Formula	Space group	Case	Functional	Result
Cl₃RbV	No. 194	+2.25% equibiaxial strain in (0001)	r2SCAN meta-GGA	net magnetic moment μ 0.60 Bohr magnetons per atom
silicon diselenide	No. 122	-	PBE+D3(BJ)	total energy with respect to the Ibam structure -14.94 meV per atom